{"formula": "one F atom on free-standing monolayer h-BN with a single B vacancy whose 3 rim atoms are replaced by O", "case": "at the transition state for passing through", "xc": "r2SCAN+rVV10", "remark": "bonds of the sheet break open", "distance from the sheet's mid-plane [Å]": 1.46, "Bader charge of F [e]": -0.83, "magnetic moment in the PAW sphere of F [μB]": 0.02, "shortest distance from the guest F to the sheet's B [Å]": 1.34, "largest displacement of an atom of the sheet [Å]": 2.33, "deformation energy of the sheet [eV]": 6.62}